Crystal	Symmetry	Method	Result	observed
C12H18N2O2	C2/c	r²SCAN+rVV10	E_f -0.19 eV per atom	-
SrMnCl4	I4_1/amd	r²SCAN+U+rVV10	V/N 29.7 A^3/atom	-
Ba2SrGa2Al3	P63/mmc	DFT (r2SCAN)	spectral reflectance R(λ) at 450 nm 51 %; spectral reflectance R(λ) at 550 nm 51 %; spectral reflectance R(λ) at 633 nm 53 %; spectral reflectance R(λ) at 650 nm 55 %	-
Sr2ZnIn2	Amm2	DFT (r2SCAN)	V/N 29.9 A^3/atom	-
Y2Sc3In4	Pnma	DFT (r2SCAN)	Fermi-level DOS projected onto Y 4d orbitals (per eV per Y atom) 0.79; Fermi-level DOS projected onto Sc 3d orbitals (per eV per Sc atom) 0.87; Fermi-level DOS projected onto In 5s orbitals (per eV per In atom) 0.011; Fermi-level DOS projected onto In 5p orbitals (per eV per In atom) 0.48	-
Mn2I5Cl	Pm	r²SCAN+U+rVV10	magnitude of m_s(Mn) with SOC 4.34 Bohr magnetons	-
Ca2MnAlS5	Cmc2_1	DFT (r2SCAN)	Al quadrupolar coupling magnitude 5.09 MHz; position of the highest-frequency peak in the aluminum NQR spectrum 1.39 MHz	-
Sc2Fe3Ga4	Fmmm	DFT (r2SCAN)	site-resolved magnetic moment (Sc) -0.44 Bohr magnetons; site-resolved magnetic moment (Ga) -0.05 Bohr magnetons	-
YSc2RhGa3Ge2	Amm2	DFT (r2SCAN)	Re(ε) at 633 nm 10; imaginary part of the dielectric function at 633 nm 21	-
CdZn4S5	P3m1	r²SCAN shifted to the HSE06 gap	long-wavelength refractive index 2.29; clamped-ion dielectric permittivity ε(∞) 5.25; refractive index at a wavelength of 589 nm 2.40; optical anisotropy Δn in the long-wavelength limit 0.040; birefringence at a wavelength of 589 nm 0.045; photon energy at which the direct absorption coefficient reaches 1 μm⁻¹ 2.83 eV	Cd0.2Zn0.8S (alloy): electronic permittivity = 5.1 (infrared reflection)
Ti4InAsN2	P-6m2	DFT (r2SCAN)	V_zz(In) -23.9 ×10²¹ V/m²; In quadrupolar asymmetry parameter η_Q 0.00; In quadrupolar coupling magnitude 446 MHz; position of the highest-frequency peak in the indium NQR spectrum 74.4 MHz; V_zz(As) -8.36 ×10²¹ V/m²; As quadrupolar asymmetry parameter η_Q 0.00	-
ScPd5S	P4/mmm	DFT (r2SCAN)	Fermi-level DOS projected onto Sc 3d orbitals (per eV per Sc atom) 0.38; Fermi-level DOS projected onto Pd 4d orbitals (per eV per Pd atom) 0.40; Fermi-level DOS projected onto S 3p orbitals (per eV per S atom) 0.72	-